Calculated properties

PBEsol ΔSCF on r2SCAN+rVV10 geometries gives a C atom (in C4H10OSi; bonded to 3 H and O) of the adsorbed product of the step O-H* + O-Si(nPr)(OMe)2* → (O)2Si(nPr)(OMe)* + MeOH (earlier: Si(nPr)(OMe)3 binds at O-H and loses OMe as MeOH) on non-crystalline SiO₂ carrying 4.1 OH per nm² of surface (adsorbed at an areal density of 0.69/nm²) (remark: not checked against measurements; one small patch, and a learned potential made the glass; the surface is metastable, as it has a lower form; the product may have lower forms) a core-level C 1s binding-energy shift (relative to C bonded to 3 H and O in gaseous Si(nPr)(OMe)3) of 0.15 eV.